DFT results

Crystal, Case, Functional, Remark, Result
Rh_Si defect 0.6 Å beneath the Co/Si-terminated (100) surface of CoSi, -, RPBE on rescaled rev-vdW-DF2 geometries, the same calculation in rev-vdW-DF2 missed its lab check on pure metals; the clean slab may be magnetic, "substitutional formation energy E_form (Rh supplied by solid rhodium, Si removed to solid silicon) 1.56 eV"
Si-terminated C49-TiSi2(021) with Ge in place of one Si atom in the top plane, lattice constants in the order a < c < b, rev-vdW-DF2, this method missed its lab check on pure metals; the real surface would probably be partly covered by its own adatoms, "substitutional formation energy E_form (Ge supplied by solid germanium, Si removed to solid silicon) -0.29 eV; solute segregation energy (zero at the corresponding site 5.4 Å deep, negative where this site is more stable) -0.55 eV"
Zr_Si defect 3.3 Å beneath the Ni/Si-terminated (010) surface of NiSi, b < a < c setting, r2SCAN+rVV10 on rescaled rev-vdW-DF2 geometries, "the same calculation in rev-vdW-DF2 missed its lab check on pure metals; metastable, as a structure with a displaced host atom lies lower", "substitutional formation energy E_form (Zr supplied by solid zirconium, Si removed to solid silicon) 0.47 eV; solute segregation energy (zero at the corresponding site 5.0 Å deep, negative where this site is more stable) -0.51 eV"
Nb substituting for one Al atom at a depth of 2.2 Å in Al/Rh-terminated RhAl(110), -, RPBE on rescaled rev-vdW-DF2 geometries, the same calculation in rev-vdW-DF2 missed its lab check on pure metals, "substitutional formation energy E_form (Nb supplied by solid niobium, Al removed to solid aluminum) 1.28 eV; solute segregation energy (zero at the corresponding site 4.3 Å deep, negative where this site is more stable) -0.46 eV"
Rh substituting for one Si atom at a depth of 0.7 Å in Si/Ti-terminated TiSi(210), lattice parameters b < c < a, r2SCAN+rVV10 on rescaled rev-vdW-DF2 geometries, the same calculation in rev-vdW-DF2 missed its lab check on pure metals, "substitutional formation energy E_form (Rh supplied by solid rhodium, Si removed to solid silicon) 0.79 eV; solute segregation energy (zero at the corresponding site 5.0 Å deep, negative where this site is more stable) -0.20 eV"
substitutional Pd at the Mo site 2.4 Å below the Si-terminated (10-11) surface of hexagonal MoSi2, -, rev-vdW-DF2, this method missed its lab check on pure metals, "substitutional formation energy E_form (Pd supplied by solid palladium, Mo removed to solid molybdenum) 0.68 eV; solute segregation energy (zero at the corresponding site 4.6 Å deep, negative where this site is more stable) -0.66 eV"
one Cu atom filling a single Al vacancy in the top atomic layer of the Al-terminated (100) facet of NiAl, -, rev-vdW-DF2, this method missed its lab check on pure metals; the clean slab may be magnetic, "substitutional formation energy E_form (Cu supplied by solid copper, Al removed to solid aluminum) 0.23 eV"
P on Ta's site in amorphous Ru50Ta50, mean over sites, PBEsol on r2SCAN geometries, not checked against measurements; a learned potential made the glass; only 2 sites gave a value, substitution energy with bulk P and bulk Ta as reference states -0.17 eV
single Nb dopant replacing a host atom 3.0 Å under the Ru(10-10) surface, -, rev-vdW-DF2, this method missed its lab check on pure metals, "substitutional formation energy E_form (Nb supplied by solid niobium, Ru removed to solid ruthenium) -0.84 eV; solute segregation energy (zero at the corresponding site 4.6 Å deep, negative where this site is more stable) -0.24 eV"
In substituting for one N atom 4.8 Å below the N-terminated (10-11) surface of TaN in the ε phase, -, r2SCAN+rVV10 on rescaled rev-vdW-DF2 geometries, "the same calculation in rev-vdW-DF2 missed its lab check on pure metals; metastable, as a structure with a displaced host atom lies over 1 eV lower", "ΔE_sub, N replaced by In, references gaseous InH3 − 3/2 H2 (for In) and gaseous NH3 − 3/2 H2 (for N) 9.15 eV"
Zn on Mo's site in amorphous Mo2C, mean over sites, RPBE on r2SCAN geometries, not checked against measurements; a learned potential made the glass, substitution energy with bulk Zn and bulk Mo as reference states 0.75 eV
Sb at an Nb site in a-NbN, arithmetic mean over sites, RPBE on r2SCAN geometries, not checked against measurements; a learned potential made the glass, substitution energy with bulk Sb and bulk Nb as reference states 3.89 eV